Sn₃Ge₆Si in R3m
functional: DFT (PBEsol)
remark: without LO-TO splitting
maximum zone-center phonon frequency (no LO-TO splitting): 365 cm^-1

Au₄CuGaAs in P4/mmm
functional: r2SCAN+SOC
average volume per atom: 17.5 Å³ per atom